tetragonal CuInSnSe₄ in I4̄ by HSE06 => theoretical min. direct gap 1.31 eV, theoretical band gap including spin-orbit coupling 1.21 eV; vs experimental value: CuInSnSe4 (tetragonal): band gap 0.71 eV